Computed values

[r2SCAN] In2Cu2Hf2Se5S (Pm), -1.5% uniaxial strain along [100]: unit cell dimension a = 8.604 angstrom, lattice parameter b = 3.815 angstrom, unit-cell edge length c = 9.311 angstrom, mass per unit volume = 6.608 g/cm^3, average nearest-neighbor distance = 2.616 angstrom, shortest Cu–X distance (X in the first shell) = 2.293 angstrom
[LDA] W2CrSe4Te2 (P3m1, trigonal): direction-averaged hole mass mh (harmonic mean) = 1.602 m_0
[HSE06+D3] C8H20Cu2I2N4S4 (P-1, triclinic): calculated bandgap energy = 3.31 eV
[PET-OMat-S (machine-learned potential)] Mg3S2Se (R3m, rhombohedral): formation energy per atom = -1.36 eV per atom
[OFR2] CaCoSb2 (P4/nmm, tetragonal), under 8 GPa: calculated bandgap energy = 0.00 eV
[LDA] BeCu2SnSe4 (Fmm2, orthorhombic) (remark: doubtful: it includes the strain energy of another functional's geometry): ΔE relative to the I-4 configuration = 10.51 meV atom⁻¹
[PET-OMat-S (machine-learned potential)] Hf2VTiO8 (C222, orthorhombic): lowest zone-center optical phonon frequency (negative if imaginary) = -388.6 cm^-1
[HSE06] Hf2RhCu3Al2 (P3m1, trigonal): formation energy per atom = -0.53 eV per atom